First-principles data

Calculations on Cu₂TiSb in No. 123 with r2SCAN yield a mean interband ε2 from 800 to 2500 nm of 21. Calculations on La₆N₅ in No. 12 with r2SCAN yield a resistivity times mean free path along worst axis of 30.9 ×10⁻¹⁶ Ω m² and a spin polarisation of current of -3 %. Calculations on Hg4CdTeSe4 in I-4m2 with r2SCAN+rVV10 yield an electrons per atom (filled shells, Te 5p) of 4.8, a band centre from the Fermi level (filled shells, Te 5p) of -2.30 eV, an electrons per atom (filled shells, Se 4p) of 5.0 and a band centre from the Fermi level (filled shells, Se 4p) of -2.61 eV. With r2SCAN+rVV10, we obtain for Ac₂TeS₂ in No. 164 a volume of 33 Å³ per atom.